Computed values

Br$_6$CdCs$_2$Pb in Fm$\bar{3}$m by r2SCAN+rVV10 -> average Cs Bader charge 0.88 e, average Pb Bader charge 1.20 e, average Cd Bader charge 1.09 e, average Br Bader charge -0.67 e
CaCdF$_8$U in I$\bar{4}$m2 by r2SCAN+U -> mean Ca Bader volume 11.5 Å³, mean Cd Bader volume 13.9 Å³, mean U Bader volume 16.1 Å³, mean F Bader volume 14.8 Å³